formula & symmetry & case & theory & interatomic distance for the most elongated W–W neighbor pair under 0% tensile strain [Å] & interatomic distance for the most elongated W–W neighbor pair under 1.2% tensile strain [Å] & interatomic distance for the most elongated W–W neighbor pair under 3% tensile strain [Å] & interatomic distance for the most elongated W–W neighbor pair under 6% tensile strain [Å] & interatomic distance for the most elongated W–W neighbor pair under 9% tensile strain [Å] & interatomic distance for the most elongated W–W neighbor pair under 12% tensile strain [Å] \\
\hline
W & Im-3m & in uniaxial strain normal to (111), lateral lattice held & r²SCAN & 2.743 & 2.776 & 2.825 & 2.907 & 2.989 & 3.072 \\